Calculated properties

Formula	System	Theory	Remark	Infrared band strength per cell for out-of-plane polarisation [km/mol]
H-terminated Si(110) (apart from the reaction site)	band of the Si-H stretch of SiH bonded to three Si (3 modes per cell) at the reacting site before the step Cl* + H* → HCl(g) (at two bonded surface atoms (Si-Cl and Si-H)), supercell cross-section 1.3 nm²	r2SCAN+rVV10	not checked against measurements; this method's intensities are noisy on Si and Ge, and weak ones by twofold or more	22